DFT results

1. Ti6Ni7Al16 (Fm-3m): HSE06 density of states within about 0.4 eV of the Fermi level 0.272 states/eV per atom
2. Pd$_{2}$NiSi$_{4}$ (C2/m): PBEsol density of states within about 0.4 eV of the Fermi level 0.314 states/eV per atom, energy of mixing from Pd3Si4 and Ni3Si4 in the C2/m structure 3.421 meV/atom
3. Rh$_{6}$SrGe$_{3}$Si (P$\bar{6}$m2): HSE06 density of states within about 0.4 eV of the Fermi level 0.288 states/eV per atom
4. PtRh$_{3}$Sr$_{2}$ (R$\bar{3}$m), point defect V$_{Rh}^{0}$, periodic cell with 24 atoms: HSE06 density of states within about 0.4 eV of the Fermi level 0.470 states/eV per atom
5. InGa3N2Sb2 (C2), Sn substituting for Sb, 12.5% Sn: PBEsol density of states within about 0.4 eV of the Fermi level 0.193 states/eV per atom
6. TaHf$_{2}$Se$_{4}$Te$_{2}$ (P3m1), point defect V$_{Ta}^{0}$, periodic cell with 36 atoms: HSE12s density of states within about 0.4 eV of the Fermi level 0.207 states/eV per atom
7. AlCu$_{2}$Sc$_{3}$ (P4/mmm), point defect Al$_{Sc}^{0}$ (8-fold site), periodic cell with 24 atoms: PBEsol density of states within about 0.4 eV of the Fermi level 0.706 states/eV per atom
8. Ba2Ag6As5 (I4/mmm), neutral As vacancy (site 1 of 3), 26-atom cell: HSE06 density of states within about 0.4 eV of the Fermi level 0.214 states/eV per atom
9. AuNi$_{2}$La$_{2}$ (Cmmm), point defect Ba$_{La}$, doped with 25% barium: PBEsol density of states within about 0.4 eV of the Fermi level 0.738 states/eV per atom
10. Hf5Te4 (I4/m): WC density of states within about 0.4 eV of the Fermi level 0.587 states/eV per atom
11. Hf$_{7}$C$_{3}$ (R$\bar{3}$m): r2SCAN+SOC density of states within about 0.4 eV of the Fermi level 0.548 states/eV per atom
12. ScZn2Ge (P4/mmm), Si substituting for Ge, 1 in 8: LDA density of states within about 0.4 eV of the Fermi level 0.311 states/eV per atom
13. TiPd2In (Fm-3m), Pt substituting for Pd, 1 in 16: PBEsol density of states within about 0.4 eV of the Fermi level 0.756 states/eV per atom
14. NiCoB (Fdd2): r2SCAN+rVV10 density of states within about 0.4 eV of the Fermi level 0.797 states/eV per atom
15. Sr2PdNi3Ge4 (C222), Al substituting for Ge (site 1 of 3), 1 in 12: HSE06 density of states within about 0.4 eV of the Fermi level 0.429 states/eV per atom
16. TiMo2NbTe3Se5 (Pm): mBEEF density of states within about 0.4 eV of the Fermi level 0.601 states/eV per atom
17. RhRuSr$_{2}$Ge$_{2}$ (P$\bar{4}$m2), point defect V$_{Sr}^{0}$, periodic cell with 24 atoms: MS-PBEl density of states within about 0.4 eV of the Fermi level 0.432 states/eV per atom
18. ZnAg$_{2}$Sr (R3m), point defect V$_{Zn}^{0}$, periodic cell with 32 atoms: r2SCAN+D3(BJ) density of states within about 0.4 eV of the Fermi level 0.424 states/eV per atom
19. Ni$_{7}$Sc$_{3}$P$_{4}$ (C2/m), point defect V$_{Ni}^{0}$ (site 4 of 4), periodic cell with 28 atoms: r2SCAN+rVV10 density of states within about 0.4 eV of the Fermi level 0.574 states/eV per atom
20. InAl$_{11}$Sb$_{12}$ (Cm): PBEsol density of states within about 0.4 eV of the Fermi level 0.315 states/eV per atom, energy of mixing from InSb and AlSb in the Cmcm structure 9.489 meV/atom
21. Ti$_{3}$NbO$_{8}$ (C2/m): GFN1-xTB (tight binding) density of states within about 0.4 eV of the Fermi level 0.588 states/eV per atom
22. Ti$_{3}$Zr$_{2}$Hf$_{2}$N$_{7}$ (R3m): rev-vdW-DF2 density of states within about 0.4 eV of the Fermi level 0.373 states/eV per atom
23. In$_{2}$Ti$_{4}$Hf$_{2}$C (I4/mmm), point defect Ti$_{Hf}^{0}$, periodic cell with 36 atoms: HSE06 density of states within about 0.4 eV of the Fermi level 0.638 states/eV per atom
24. famatinite Cu$_{3}$SbS$_{4}$: r2SCAN+D3(BJ) density of states within about 0.4 eV of the Fermi level 0.218 states/eV per atom
25. Ca2Cu3AlGe4 (P-4m2), neutral Ge-on-Cu antisite (8-fold site), 30-atom cell: optPBE-vdW density of states within about 0.4 eV of the Fermi level 0.249 states/eV per atom
26. Au6CuIn3 (R-3), Ga substituting for Au (next to 5 Au, 1 Cu and 5 In), 1 in 24: HSE06 density of states within about 0.4 eV of the Fermi level 0.262 states/eV per atom
27. Sc4Mn4PbSi3 (I4mm): r2SCAN density of states within about 0.4 eV of the Fermi level 0.619 states/eV per atom, spin polarisation near the Fermi level -21.83 %, shear modulus (Hill average) 59.03 GPa, Young's modulus (Hill average) 142.7 GPa, largest spin moment on one atom 3.815 μB, energy of mixing from ScMnPb and ScMnSi in the P4/nmm structure 60.16 meV/atom
28. Sr2TaNb4CO8 (Imma), close pair: r2SCAN density of states within about 0.4 eV of the Fermi level 0.217 states/eV per atom
29. Ni10Ag2ZnSb3 (P4mm), middle pair: r2SCAN+rVV10 density of states within about 0.4 eV of the Fermi level 0.621 states/eV per atom, interaction energy of the pair (negative for attraction) -1.022 eV
30. Sn$_{3}$Zr$_{5}$Si (P6$_{3}$/mcm): r2SCAN+SOC density of states within about 0.4 eV of the Fermi level 0.551 states/eV per atom
31. PtRb$_{4}$As$_{2}$ (R$\bar{3}$m), point defect Sn$_{As}$, 1 of 8 replaced: r2SCAN density of states within about 0.4 eV of the Fermi level 0.665 states/eV per atom
32. Pd$_{4}$ScLa$_{2}$Sb$_{3}$ (C222): HSE06 density of states within about 0.4 eV of the Fermi level 0.376 states/eV per atom